Mn₃P (manganese phosphide) (space group I4̄, no. 82) by r2SCAN => ε″ (interband, 3 eV) 13, ε″ (interband, 5 eV) 7.8
CaFeO3 (space group Imma) by r2SCAN+U => ε″ (interband, 0.5 eV) 3.8, ε″ (interband, 0.75 eV) 4.2, ε″ (interband, 1 eV) 5.7, ε″ (interband, 1.25 eV) 7.9, ε″ (interband, 1.5 eV) 7.8, ε″ (interband, 2 eV) 4.5